First-principles data

LDA gives trigonal Zn$_{3}$S$_{2}$Se (P3m1) (+1.5% biaxial strain in the (0001) plane) a volume per atom of 20 A^3/atom.

r2SCAN+D3(BJ) gives rhombohedral V$_{2}$CSe$_{2}$ (R$\bar{3}$m) (on the lattice of Nb2CSe2) a lowest optical-branch frequency at the BZ center (negative for an imaginary mode) of 97.24 cm-1.

AM05 gives orthorhombic Rh$_{3}$V$_{2}$ (Immm) (at 16 GPa) a calculated energy band gap of 0.0 eV.

r2SCAN+SOC gives tetragonal InAu$_{3}$ (P4/mmm) an electronic DOS in a window of about ±0.2 eV centered on the Fermi energy of 0.355 states/eV per atom and a Fermi-surface average of v$_{F}$ of 10.06 10⁵ m/s.